Simulation summary

Q: What does r2SCAN give for Nb4CTe5 [C2/m, No. 12]?
A: The elastic stiffness constant C46 is -3.0 GPa.

Q: What does r2SCAN+U+rVV10 give for the rubidium cadmium nickel chloride Rb2CdNiCl6 [R-3m, No. 166]?
A: The principal component of the electric field gradient at the cadmium site is -1.22 ×10²¹ V/m² and the cadmium electric field gradient (EFG) asymmetry parameter is 0.05.

Task: estimate the HSE06 result for Li2BaPaF8 [I-4].
Answer: magnitude of the largest Pa magnetic moment within atomic spheres 0.82 μB

Q: What does r2SCAN+rVV10 shifted to the HSE06 gap give for the francium silver zirconium selenide Fr2Ag2ZrSe4 [C222, No. 21]?
A: The refractive index along the a axis at 589 nm is 2.49, the refractive index along the b axis at 589 nm is 2.43 and the nc(589 nm) is 2.48.

Task: estimate the r2SCAN result for ScAuZnIn intermetallic [F-43m, No. 216].
Answer: CIELAB lightness 81, a* (CIELAB colour) -1, CIE b* 3 and CIELAB chroma C* 4

Task: estimate the r2SCAN+rVV10 result for TaF5 [P21/c].
Answer: formation energy from the elements -3.4 eV atom⁻¹
Measurements on TaF5 (C2/m) find a formation enthalpy of -1904 kJ/mol (298 K, fluorine bomb calorimetry).

Q: What does r2SCAN give for the lanthanum palladium aluminum germanide LaPdAl2Ge [I4mm, No. 107]?
A: The CIELAB lightness is 79, the a* (CIELAB colour) is 0.00, the CIE b* is 1 and the CIELAB chroma C* is 1.

Task: estimate the r2SCAN+U result for the thallium cadmium vanadium fluoride Tl2CdVF6 [Fm-3m, No. 225].
Answer: valence-band separation Ev1 − Ev2 within the VBM spin channel 0.00 eV

Task: estimate the r2SCAN result for Sr2H2Po [I4/mmm].
Answer: ⟨q_Bader⟩(Sr) 1.47 e, ⟨q_Bader⟩(H) -0.77 e and ⟨q_Bader⟩(Po) -1.41 e

Q: What does r2SCAN+rVV10 give for the tin bismuth selenide SnBi2Se [P2_1/m, No. 11]?
A: The width of the photon-energy range with hyperbolic dispersion is 1.09 eV and the average interband dielectric loss factor ε″ over the 800–2500 nm band is 26.

Q: What does r2SCAN+rVV10 give for the potassium niobium arsenide K6NbAs4 [P6_3mc, No. 186]?
A: The net magnetization is 0.1 μB per atom.

Q: What does r2SCAN give for Sr3Ir4Zn4 [I-43m]?
A: The principal component of the electric field gradient at the strontium site is -10.0 ×10²¹ V/m², the strontium electric field gradient (EFG) asymmetry parameter is 0.00, the magnitude of CQ(Sr) is 73.8 MHz, the maximum strontium nuclear quadrupole resonance (NQR) frequency is 12.3 MHz, the principal component of the electric field gradient at the zinc site is -9.33 ×10²¹ V/m² and the zinc electric field gradient (EFG) asymmetry parameter is 0.00.